Calculated properties

With PBE, we obtain for Mg$_3$ZnGe$_4$Te$_{12}$ (Pm, #6) (remark: doubtful: it includes the strain energy of another functional's geometry) a formation energy referenced to the Pm phases of MgGeTe$_3$ and ZnGeTe$_3$ of -2.266 meV atom⁻¹.

Calculations on MgZn$_3$Ge$_4$Te$_{12}$ (Pm, #6) with PBE (remark: doubtful: it includes the strain energy of another functional's geometry) yield a formation energy referenced to the Pm phases of MgGeTe$_3$ and ZnGeTe$_3$ of 1.185 meV atom⁻¹.